We ran r²SCAN shifted to the HSE06 gap with spin–orbit coupling on LiBi3O4Cl2 (Amm2, #38) and found that its static index of refraction (electronic only) is 2.21, its high-frequency dielectric constant is 4.90, its refractive index n (λ = 589 nm) is 2.30, its long-wavelength Δn is 0.150, its Δn(589 nm) is 0.173 and its Abbe number V_d is 18. When InRhTeO6 (P-31c, #163) is calculated with r²SCAN shifted to the HSE06 gap, the static index of refraction (electronic only) is 2.19, the high-frequency dielectric constant is 4.79, the refractive index n (λ = 589 nm) is 2.27, the long-wavelength Δn is 0.201, the Δn(589 nm) is 0.238 and the threshold energy for direct absorption of 1 per micrometer is 3.12 eV. When Fr2KMoF6 (Fm-3m, #225) is calculated with r²SCAN+U shifted to the HSE06 gap, the static index of refraction (electronic only) is 1.60, the high-frequency dielectric constant is 2.56, the refractive index n (λ = 589 nm) is 1.61, the Abbe number V_d is 64, the threshold energy for direct absorption of 1 per micrometer is 7.27 eV and the calculated excess of the optical onset over the energy gap is 3.24 eV. When KLiRhF5 (C2/c) is calculated with r²SCAN shifted to the HSE06 gap, the static index of refraction (electronic only) is 1.57, the high-frequency dielectric constant is 2.46, the refractive index n (λ = 589 nm) is 1.60, the long-wavelength Δn is 0.084, the Δn(589 nm) is 0.118 and the Abbe number V_d is 27. When SrCaYBiO6 (P-4n2) is calculated with r²SCAN shifted to the HSE06 gap, the static index of refraction (electronic only) is 1.97, the high-frequency dielectric constant is 3.87, the refractive index n (λ = 589 nm) is 2.02, the long-wavelength Δn is 0.023, the Δn(589 nm) is 0.020 and the Abbe number V_d is 27. When Na3La2YSe6 (C2/m, #12) is calculated with r²SCAN+rVV10 shifted to the HSE06 gap, the static index of refraction (electronic only) is 2.36, the high-frequency dielectric constant is 5.55, the refractive index n (λ = 589 nm) is 2.52, the long-wavelength Δn is 0.127, the Δn(589 nm) is 0.166 and the Abbe number V_d is 10. We ran r²SCAN shifted to the HSE06 gap on Li2SiF6 (P42/mnm) and found that its static index of refraction (electronic only) is 1.38, its high-frequency dielectric constant is 1.91, its refractive index n (λ = 589 nm) is 1.38, its long-wavelength Δn is 0.009, its Δn(589 nm) is 0.010 and its Abbe number V_d is 160. We ran r²SCAN+rVV10 shifted to the HSE06 gap on Tl2TeI4Cl2 (C2/m) and found that its static index of refraction (electronic only) is 2.64, its high-frequency dielectric constant is 6.98, its refractive index n (λ = 589 nm) is 3.15, its long-wavelength Δn is 0.385, its Δn(589 nm) is 0.866 and its threshold energy for direct absorption of 1 per micrometer is 2.30 eV.